Calculated properties

Calculations on stannite Cu2HgSiTe4 (space group I-42m) with r2SCAN+rVV10 yield a mean Bader basin volume (Cu) of 16.8 Å³, a mean Bader basin volume (Hg) of 28.5 Å³, a mean Bader basin volume (Si) of 17.4 Å³ and a mean Bader basin volume (Te) of 35.2 Å³.

With r2SCAN+rVV10, we obtain for C₁₃H₁₆O₄ (space group P-1, triclinic) a mean Bader basin volume (C) of 9.3 Å³, a mean Bader basin volume (H) of 6.1 Å³ and a mean Bader basin volume (O) of 14.8 Å³.